GaAl2B3Sb6 (P3m1, No. 156) by LDA → heat of formation 0.3 eV/atom